DFT results

Crystal	System	Functional	Remark	Initial-state O 1s core-level binding energy shift relative to the O average in the defect-free film [eV]	ΔE_B(O 1s, initial state) with respect to the same site in the defect-free cell [eV]
amorphous InGaZnO4 quenched at 270 K/ps	O atom (bonded to 1 In and 3 Zn; 2.56 Å from the defect) at an O vacancy (charge +2; the missing O was bonded to 1 In, 2 Ga and 1 Zn; nearest metals Ga at 2.1 Å, In at 2.2 Å, Ga at 2.3 Å, Zn at 2.4 Å and Ga at 3.6 Å)	r²SCAN	not checked against measurements; a learned potential made the glass; without the cell's charged background, about 0.2 eV higher per unit of positive charge; with the core hole its sign may differ	0.21	0.57